First-principles data

m-ZrO2, Ca_{Zr}-Cl_{O}, charge state -1, at the O site coordinated by 3 Zr at 2.05–2.16 Å by DFT (r2SCAN) (remark: such values missed their lab check, which had only other elements) => initial-state Zr 3d binding-energy shift from the perfect crystal (one atom 2.8 Å from the defect's centre) -0.17 eV, initial-state Zr 3d binding-energy shift from the perfect crystal (one atom 2.9 Å from the defect's centre) -0.07 eV, initial-state Zr 3d binding-energy shift from the perfect crystal (one atom 4.0 Å from the defect's centre) -0.34 eV, initial-state Zr 3d binding-energy shift from the perfect crystal (one atom 4.2 Å from the defect's centre) -0.32 eV